DFT results

Formula; System; Functional; Remark; Result
4H-SiC (space group P6₃mc) in which In replaces 2.78% of the C atoms (1.3×10²¹ cm⁻³); periodic neutral impurity centers of 3m symmetry, hexagonal site with a first shell of 4 Si, pristine r2SCAN lattice vectors, non-SOC calculation; DFT (r2SCAN); "not checked against measurements; another form is close in energy, and other methods may prefer it"; "net magnetisation per impurity atom 0.66 Bohr magnetons; μ(In) 0.14 Bohr magnetons; magnetic moment on the neighbours of In 0.13 Bohr magnetons"
fragmentation of surface-bound Mo(CO)2 into surface-bound Mo(CO) and CO on the (001) face of beta-Mo2N terminated by molybdenum and nitrogen; -; rev-vdW-DF2; "this method puts whole depositions too far uphill; the surface itself rearranges"; reaction energy at infinite separation of the adsorbed species 0.90 eV
coherent epitaxial Pd film on Ru(0001); -; RPBE; "the same calculation in r2SCAN+rVV10 missed its lab check on wetting; this method wrongly makes the bulk metal magnetic"; "formation energy per atom of monolayer 1 relative to the unstrained bulk metal (negative = wetting) -0.48 eV; formation energy per atom of monolayer 2 relative to the unstrained bulk metal 0.04 eV; formation energy per atom of monolayer 3 relative to the unstrained bulk metal 0.04 eV; surface energy change Δγ at 1 ML, with the film metal referenced to its bulk -1.18 J/m²"
SrHfO3 in the perovskite structure with 1 Y and 1 F substituting for Hf and O, respectively, per 8 f.u.; most favorable arrangement found, cell and ions relaxed, space group P1, pseudo-cubic axes with a ≤ b ≤ c, monodomain fixed-strain response at 0 K; r²SCAN+rVV10 with PBEsol's Born charges and ε∞; this method missed its lab check; "directionally averaged static relative permittivity ε_r 26.7; static dielectric constant ε_0 in the a direction 29.0; b-axis static dielectric constant 25.3; static ε_r along c 25.7"